First-principles data

r²SCAN run on Cd₃Mg₃S₅Se (P3m1) finished: theoretical smallest direct gap = 1.739 eV
HSE06@PBE run on cubic HfO₂ (Fm3̄m) finished: theoretical smallest direct gap = 5.642 eV [experiment: HfO2 (phase not stated): smallest direct gap 5.9 eV]
PBEsol run on zinc-blende AlAs, biaxial ε∥ = +2%, (111) plane finished: theoretical smallest direct gap = 1.488 eV [experiment: unstrained AlAs (F-43m): smallest direct gap 3.13 eV (Γ point)]
r²SCAN run on Ti₂HfSiO₈ (Pm), +1.5% uniaxial deformation along [010] finished: theoretical smallest direct gap = 2.171 eV